Q: What does GGA-PBEsol give for ordered SnS₁.₂₅Se₀.₇₅ (Cm) (-1% (001) biaxial strain)?
A: The unit-cell parameter a is 12.64 Å, the length of lattice vector b is 7.476 Å, the length of lattice vector c is 7.373 Å, the density is 5.030 g cm⁻³, the avg. NN distance r_NN is 2.603 Å and the distance from tin to the closest atom in its first coordination shell is 2.570 Å.